{"formula": "wurtzite aluminum nitride", "case": "Ru_Al, charge -2, spin 3/2, about C3v symmetry, nucleus: Al with 4 N at 1.82 to 1.93 Å, 2.91 Å from the atom with the most spin, mean of 3 alike", "xc": "HSE06", "²⁷Al quadrupolar coupling constant [MHz]": -6.74, "η_EFG": 0.62, "Voronoi atomic spin population ρ [electrons]": 0.014, "atomic s spin population ρs (PAW sphere) [electrons]": 0.001, "site-projected net spin of p character (PAW sphere) [electrons]": 0.001, "atomic d spin population ρd (PAW sphere) [electrons]": 0.002}